When a 6-atom Ru cluster on bare RuO2(110) (lowest heaped or upright form) is calculated with PBEsol (remark: the slab's magnetism may be an artefact), the shortest Ru-Ru bond length in the cluster is 2.22 angstrom, the nearest-neighbor distance to a surface O atom is 1.95 angstrom, the total Bader charge of the cluster is 1.80 e, the ms of the cluster (Hirshfeld, net) is 0.0 μ_B and the adhesion energy relative to the free cluster frozen in its supported geometry (positive = bound) is 11.32 eV.

We ran HISS on interstitial nitrogen (N_i) in monoclinic hafnium oxide (total magnetization (μB): 0 for q = -1, 1 for q = -2) (remark: a lower electronic state was found; one charge is never the lowest (negative U); the carrier changes its orbital on the way; one vibration describes it poorly; from an extrapolated curve; such barriers missed their lab check, and real ones can be far lower) and found that its electron capture barrier Eb (classical, CCD, initial charge state q = -1) is 0.48 eV and its activation barrier for capture of an electron at charge -1, Marcus model is 0.34 eV.

We ran RPBE//r2SCAN+rVV10 on the etch step *GaF3 + HCl(g) → *GaF3-Cl + H (on 1 O) (HCl splitting its H-Cl bond) on fluorinated β-Ga2O3(010), with 2.9 terminal F and 8.7 bridging F per nm² (simulation box with 1.37 nm² in-plane area) (remark: not checked against measurements; the surface is metastable, as it has a lower form) and found that its barrier height ΔE‡ above the adsorbed pre-reaction complex is 1.41 eV and its ΔETS vs. isolated reactants is 1.39 eV.

We ran HSE06 on r2SCAN geometries on an O atom (bonded to 1 Ga and 2 Zn at 1.84 to 1.91 Å) (the lower in coupling of 2 such) in amorphous InGaZnO4 of low density (5.53 g/cm³) (defect-free, quenched sample 3) (remark: such values missed their lab check; a learned potential made the glass) and found that its ¹⁷O NMR quadrupolar coupling parameter C_Q is 4.92 MHz.

We ran r2SCAN+rVV10//rev-vdW-DF2 on SiOCH(CH3)2 on the Si-terminated C49-TiSi2(021) surface (a < c < b) (remark: the same calculation in rev-vdW-DF2 missed its lab check) and found that its formation energy with CH4(g), H2O(g), SiH4(g) and H2(g) as reference species is 0.65 eV.

When O2 adsorbed on bare Co(0001) (coverage 1.19 per nm², reacted: split into 2 × O (on Co), 1 O-O bond opened) is calculated with rev-vdW-DF2 (remark: the same calculation in r2SCAN+rVV10 missed its lab check; other products may be lower), the energy of reactive adsorption from the gas phase, negative for exothermic adsorption is -5.45 eV.

We ran HSE06-D3(BJ)//r2SCAN+rVV10 with a CCSD(T) cluster correction on the etch step (*O)3SiCl + HF(g) → (*O)2SiClF + *OH (HF breaking the Si-O back bond) on hydroxylated α-cristobalite SiO2(101) (4.9 OH/nm², single silanols) (simulation box with 1.63 nm² in-plane area) (remark: r2SCAN+rVV10 missed its lab check on barriers) and found that its barrier height ΔE‡ above the adsorbed pre-reaction complex is 1.77 eV, its ΔETS vs. isolated reactants is 1.18 eV and its reverse activation energy is 0.48 eV.

When gallium-doped zinc blende AlN, 83.3 at.% on the cation sublattice (fully relaxed, single Ga40Al8N48 SQS) is calculated with r2SCAN+rVV10, the V/N_cation is 22.30 Å3.

When the reaction Ti(CH3CH(CH3)OH)(CH3CH(CH3)O)2(NH2)* → Ti(CH3CH(CH3)O)2(NH2)* + CH3CH(CH3)OH* on N/Ti-terminated TiN(100) is calculated with rev-vdW-DF2 (remark: this method missed its lab check), the activation energy (Ea) relative to the adsorbed reactant state is 0.59 eV.

We ran HSE06 on an aluminum–vacancy defect pair (Al_Ti–V_O) in anatase (titanium dioxide) (global-minimum configuration found for each charge state) (remark: it may have changed its form; not checked against measurements) and found that its formation energy at -2% (001) biaxial strain relative to the unstrained crystal, charge state +1, Fermi level at the valence band maximum is -111 meV.

We ran HSE06 (relaxed in HSE06) on the F_O defect in a-In-Ga-Zn-O with a cation ratio of In:Ga:Zn = 1:1:4 (at the oxygen position bound to zinc at 1.91, 1.95 and 1.96 Å and to indium at 2.18 Å before defect formation) (remark: a learned potential made the glass; not checked against measurements; one site in one model) and found that its V_O filling energy per ½F2 (charge 0 vacant, +1 occupied, εF at the CBM, negative if energy is released) is -4.42 eV and its V_O filling energy per ½F2 (charge +2 vacant, +1 occupied, εF at the CBM, negative if energy is released) is -4.77 eV.

We ran rev-vdW-DF2 on the band of the Si-H stretch of SiH bonded to three Si (one mode per cell) at the reacting site before the step H* + H* → H2(g) (at neighbouring atoms of two dimers in one row (Si-H and Ge-H)) on Si(001)-2×1 without spectator adsorbates (computational cell 2.4 nm² in area) and found that its ⟨d⟩ of the stretching bonds is 1.505 angstrom.

We ran rev-vdW-DF2 on BHCl2(ads) → BHCl(ads) + Cl(ads) on the Rh(111) surface (remark: further bonds break past the saddle) and found that its dTS(Cl-B), breaking bond is 2.20 angstrom, its TS imaginary mode frequency with a frozen slab (absolute value) is 169 cm-1, its net charge on the adsorbate at the saddle point (Bader partitioning) is -0.26 e and its change in forward activation energy on including zero-point energy is -0.02 eV.

When the reaction HBr* → Br* + H* on Si-terminated Mo3Si(110) is calculated with RPBE//rev-vdW-DF2, the activation energy (Ea) relative to the adsorbed reactant state is 0.07 eV and the ETS − E(gas-phase reactant) is 0.16 eV.

We ran LAK on O_N in the TiN(001)/m-ZrO2(010)/TiN(001) stack (at interface 1 in the electrode's terminating plane, bound to 5 Ti, defect density 9.2×10¹³ per cm²) (remark: one site in one model; the oxide holds a little charge at the Fermi level; only its sign was checked against measurements) and found that its ΔΦe, positive for increasing effective work function is -0.07 eV.

When single Cr atom on a freestanding hexagonal-phase SiO2 bilayer, pristine is calculated with r2SCAN+rVV10 (remark: this method missed its lab check), the maximum binding energy over all sites, relative to the free atom (positive = bound) is 0.17 eV, the transition-state energy relative to the isolated atom, for passage through the sheet is 0.46 eV, the ΔE at the most stable site vs. bulk Cr is 3.58 eV and the energy of the penetration transition state referenced to bulk Cr is 4.21 eV.